Calculated properties

formula & case & theory & remark & result \\
\hline
near-interface Si dangling bond with three O back-bonds at SiO2/Si(110) & 4.3 Å into the amorphous SiO2 from interface 2, total charge 0, reaction: Si-H + H2O → Si-OH + H2 & HISS & one path at one site in one model; may include a change elsewhere in the stack; not checked against measurements & energy of the activated complex (ref. charge-neutral passivated site alone and free H2O) 1.52 eV; energy of the final configuration relative to an isolated uncharged passivated centre and one H2O molecule in vacuum -0.78 eV \\
SiO2 on Si0.75Ge0.25(110) coherently strained to Si & Si dangling bond (backed by three Si, a centre of the Pb family) near the interface, 0.7 Å into the Si0.75Ge0.25 from interface 2, total charge 0, reaction: Si-H + H2O → Si-OH + H2 & DFT-HSE06 & one path at one site in one model; the bonds that change differ from those named; not checked against measurements & energy of the activated complex (ref. charge-neutral passivated site alone and free H2O) 1.94 eV \\
silicon dangling bond backed by two Si and one Ge near the interface of HfO2/SiO2 on Si0.75Ge0.25(001) biaxially strained to Si & 0.4 Å into the Si0.75Ge0.25 from interface 1, the upper (001) face of Si0.75Ge0.25 against SiO2, total charge 0, reaction: Si-H + H2O → Si-OH + H2 & HISS & one path at one site in one model; not checked against measurements & energy of the activated complex (ref. charge-neutral passivated site alone and free H2O) 1.66 eV \\